formula, symmetry, case, functional, remark, result
trigonal BAlAsSb, #156, "(11-20)-oriented surface, d_slab = 5.6 Å", DFT-PBEsol, -, surface formation energy 0.10 J m-2
PbSn2GeSe4, -, atomically thin sheet, SCAN, doubtful: it includes the strain energy of another functional's geometry, E_mix (reference: SnGeSe2 and SnPbSe2 sheets of the same type) -0.327 meV per atom
trigonal ordered ZnSe0.5Te0.5, #156, "neutral Zn on the Te site, 36 atoms per supercell", DFT-PBEsol, -, mean radial displacement of the defect's first coordination shell (positive outward) -0.143 angstrom; maximum displacement of a host atom from its unrelaxed position 0.724 angstrom
trigonal ordered GaTe0.5Se0.5, #156, "atomically thin sheet, 2 ML", PBE+D3(BJ), doubtful, ionisation energy 4.83 eV